First-principles data

Q: What does DFT-r2SCAN give for S on As's site next to a vacancy of As in CuAu-I ordered InGaAs2 (space group P-4m2) (In and Ga in alternate (001) planes (the real alloy is mostly random), charge 0) (remark: such values missed their lab check; one k-point can split like atoms by about 0.3 eV)?
A: The arsenic 3d initial-state core-level shift (CLS) in binding energy with respect to the pristine crystal, for the one atom with the lower value among 2 inequivalent types 2.9 Å from the center of the defect is -0.12 eV, the initial-state ΔE_B(As 3d) w.r.t. perfect crystal (one atom at r = 2.9 Å from defect center, higher-valued of 2 site types at this r) is 0.05 eV, the initial-state As 3d core-level binding energy shift relative to the pristine crystal for an atom 4.5 Å from the defect center is 0.21 eV, the initial-state As 3d core-level binding energy shift relative to the pristine crystal for an atom 4.7 Å from the defect center is -0.03 eV, the initial-state As 3d core-level binding energy shift relative to the pristine crystal for an atom 5.1 Å from the defect center is -0.29 eV and the initial-state As 3d core-level binding energy shift relative to the pristine crystal for an atom 5.3 Å from the defect center is 0.02 eV.

Q: What does DFT-r2SCAN give for a Sc substitutional on Ga in zinc blende GaAs (in the q = 0 charge state) (remark: such values missed their lab check; one k-point can split like atoms by about 0.3 eV)?
A: The average change in arsenic 3d binding energy from its perfect-crystal value for 4 atoms 2.6 Å from the defect center (initial-state approximation) is -0.40 eV and the average change in arsenic 3d binding energy from its perfect-crystal value for 4 atoms 4.7 Å from the defect center (initial-state approximation) is 0.01 eV.